DFT results

When the (111) surface of Yb3GeO in Pnma is calculated with r2SCAN+rVV10, the surface energy is 1.29 J/m².

When a (1 0 1) slab of KHF₂ in Pnnm is calculated with r2SCAN+rVV10, the surface energy is 0.20 J/m².

When a (0 1 0) slab of FeB-type ThSi is calculated with GGA-PBE, the surface energy is 1.16 J/m².

When the (110) surface of LaRuGe3 in I4mm is calculated with r2SCAN+rVV10, the surface energy is 1.56 J/m².

When a (0 1 1) slab of β-MgSO₄ is calculated with r²SCAN, the surface energy is 0.63 J/m².

When a (1 1 4) slab of BaUO₄ in I4₁/a is calculated with r2SCAN+rVV10, the surface energy is 0.34 J/m².

We ran GGA-PBE on the (001) surface of PtIn3 in P42/mnm (another cut) (remark: perhaps lowered by a distortion) and found that its surface energy is 0.38 J/m².

When a (0 0 1) slab of BaSi in I4₁/amd is calculated with GGA-PBE, the surface energy is 0.19 J/m².

When a (112̄0) slab of LiAlS₂ in P3m1 is calculated with r2SCAN+rVV10, the surface energy is 0.42 J/m².

When a (2 1 1) slab of CaPt in Pm3̄m is calculated with r²SCAN, the surface energy is 0.99 J/m².

When a (2 1 0) slab of Ce(NH₂)N in P2₁ is calculated with r2SCAN+rVV10, the surface energy is 0.71 J/m².

We ran GGA-PBE on a (2 1 1) slab of ZrCu₂Zn in Fm3̄m and found that its surface energy is 1.66 J/m².

We ran r²SCAN on the (10-14) surface of Th2CN in R-3m and found that its surface energy is 0.98 J/m².

When a (3 3 1) slab of Ca₂PtAu in Fm3̄m is calculated with r²SCAN, the surface energy is 0.81 J/m².

We ran r²SCAN on the (0001) surface of Ba2Sc2Cu13 in P-3m1 and found that its surface energy is 0.15 J/m².

When a (0 1 0) slab of CsTaNbS₄ in Pm (differently terminated) is calculated with r²SCAN, the surface energy is 0.61 J/m².

We ran r²SCAN on a (2 1 1) slab of NaPtAs in I4₁md and found that its surface energy is 0.62 J/m².

We ran rev-vdW-DF2 on a (101̄1) slab of Ag₂HfCl₆ in P3̄1m (remark: perhaps lowered by a distortion) and found that its surface energy is 0.16 J/m².

When a (2 2 1) slab of CaIn in Pm3̄m is calculated with r²SCAN (remark: perhaps lowered by a distortion), the surface energy is 0.76 J/m².

We ran r2SCAN+rVV10 on a (1 0 3) slab of TiSiSe in Pnma and found that its surface energy is 1.23 J/m².

When a (3 3 1) slab of LiPd₂Pb in Fm3̄m is calculated with GGA-PBE, the surface energy is 0.72 J/m².

When a (1 1 1) slab of PbSnTe₂ in P4/nmm is calculated with r2SCAN+rVV10, the surface energy is 0.35 J/m².

When the (110) surface of Nb3B2 in P4/mbm is calculated with GGA-PBE, the surface energy is 3.29 J/m².

We ran r²SCAN on a (0 0 1) slab of CaCuN in P4₂/mmc and found that its surface energy is 1.33 J/m².

When a (1 1 2) slab of TmCu₂Si₂ in I4/mmm is calculated with r²SCAN, the surface energy is 1.57 J/m².

When a (0 1 0) slab of Mg₂In in Cmcm is calculated with r²SCAN, the surface energy is 0.49 J/m².

When a (011̄1) slab of Mg₂CuAs₂ in P3m1 is calculated with r²SCAN, the surface energy is 0.48 J/m².

When a (0 0 1) slab of AcRu₂Si₂ in I4/mmm (differently terminated) is calculated with GGA-PBE, the surface energy is 1.31 J/m².

We ran r²SCAN on a (1 0 0) slab of Th₄CN₃ in Pm3̄m and found that its surface energy is 1.17 J/m².

When a (0001) slab of HgZr₂TiS₆ in R3̄m is calculated with r²SCAN, the surface energy is 0.04 J/m².

When a (2 1 1) slab of La₃Al in Pm3̄m is calculated with GGA-PBE, the surface energy is 0.86 J/m².

We ran r²SCAN on a (0001) slab of Sn₂Nb₃S₆ in P6̄2m and found that its surface energy is 0.17 J/m².